First-principles data

clean Co(0001) surface, surface Co atom (bonded to 9 Co, and to F and Cl of the adsorbate; 0.2 Å above the adsorbate-free surface's top heavy atom) beside reacted ClF3 (split into Cl (on Co) and 3 × F (on Co)), coverage 1.19 per nm²; r2SCAN ΔSCF on r2SCAN+rVV10 geometries (remark: its lab check passed, but had no case like this; other products may be lower; about the mean of a spin-split line); core-level Co 2p3/2 binding-energy shift (relative to the substrate's own line) -0.13 eV; initial-state part of the Co 2p3/2 shift (relative to the substrate's own line) -0.23 eV; final-state (screening) part of the Co 2p3/2 shift (relative to the substrate's own line) 0.10 eV
clean Si-Co-Si trilayer-terminated CoSi2(111), surface Co atom (bonded to 7 Si, and to C of the adsorbate; 0.3 Å below the adsorbate-free surface's top heavy atom) beside reacted Co(CO)3(NO) (split into C2CoNO3 (on Co and Si) and CO (on Co)), coverage 0.91 per nm²; r2SCAN ΔSCF on r2SCAN+rVV10 geometries (remark: its lab check passed, but had no case like this; other products may be lower); core-level Co 2p3/2 binding-energy shift (relative to the substrate's own line) 0.54 eV; initial-state part of the Co 2p3/2 shift (relative to the substrate's own line) 0.62 eV; final-state (screening) part of the Co 2p3/2 shift (relative to the substrate's own line) -0.08 eV